DFT results

Calculations on CdMg$_3$S$_3$Se in #160 with SOGGA yield an E$_{form}$ of -1.09 eV per atom.
Calculations on WAl$_3$ in #123 with RPA@r2SCAN yield an E$_{form}$ of 0.04 eV per atom.
Calculations on Ni$_2$Co$_3$ in #139 with MS1 (remark: doubtful: it includes the strain energy of another functional's geometry) yield an E$_{form}$ of -0.02 eV per atom.
With LDA, we obtain for HfPtPdCu in #119 (remark: doubtful: it includes the strain energy of another functional's geometry) an E$_{form}$ of -0.79 eV per atom.